Simulation summary

Formula & Symmetry & Functional & Result \\
\hline
Pd₂Au₃Cu₂Si₃ & P2/m & PET-OMat-S (machine-learned potential) & volume per atom 16 Å³ per atom \\
zinc-blende GaBi & F-43m & r²SCAN & density of electronic states g(E) within roughly 0.2 eV on either side of the Fermi level 0.064 states/eV per atom \\
stannite-type copper zinc germanium sulfide & - & GGA-PBEsol & directionally averaged hole effective mass (harmonic mean) 0.268 mₑ \\
VTa₂NbO₈ & Pmmm & PBE+U & density of electronic states g(E) within roughly 0.4 eV on either side of the Fermi level 0.313 states/eV per atom; spin polarization near EF 9.58 %; maximum spin magnetic moment on a single atom 1.873 Bohr magnetons \\